Computed values

crystal, symmetry, case, theory, wavenumber below which modes carry 50% of the heat in a polycrystal with 100 nm grains [1/cm], wavenumber below which modes carry 90% of the heat in a polycrystal with 100 nm grains [1/cm]
orthorhombic Ge₂ON₂, Imm2, at 300 K, r2SCAN meta-GGA, 130, 268